crystal & symmetry & case & method & formation energy per atom [eV per atom] \\
\hline
RbKTe2 & Pmc21 & - & r2SCAN+rVV10 & -1.02 \\
RhSiTa & Pnma, no. 62 & - & r²SCAN & -0.89 \\
In$_{3}$Pb$_{3}$Tb$_{2}$ & Pmmm, no. 47 & - & r2SCAN+rVV10 & -0.48 \\
Cs$_{24}$O$_{24}$Pr$_{7}$Sr & Cm, no. 8 & - & r2SCAN0 & -1.87 \\
CdMg$_{2}$Se$_{3}$ & Cmc2$_{1}$, no. 36 & - & r2SCAN+rVV10 & -1.21 \\
HgBeTe2 & I-42d & - & HSEsol & -0.37 \\
ThCr2Si2-type As$_{2}$BaRu$_{2}$ & I4/mmm, no. 139 & no spin & r2SCAN+rVV10 & -0.81 \\
Pt$_{3}$Rh$_{13}$ & Amm2, no. 38 & - & r²SCAN & -0.01 \\
AgCsHfSe$_{3}$ & P2$_{1}$/m, no. 11 & - & r2SCAN+rVV10 & -1.27 \\
C$_{16}$MoO$_{48}$Ti$_{7}$ & P$\bar{1}$, no. 2 & - & r²SCAN & -1.91 \\
K$_{2}$Te$_{5}$ & C2/m, no. 12 & - & r²SCAN & -0.63 \\
OTi$_{4}$Zn$_{2}$ & C2/m, no. 12 & - & r²SCAN & -0.96 \\
MoNiSi & Pnma, no. 62 & - & r²SCAN & -0.48 \\
O$_{4}$RhSr$_{2}$ & I4/mmm, no. 139 & - & r²SCAN & -2.21 \\
Ag16Sn7IrTe16Se8 & Pm & - & r2SCAN+rVV10 & -0.12 \\
CuErSb$_{2}$ & P4/nmm, no. 129 & - & r2SCAN+rVV10 & -0.68 \\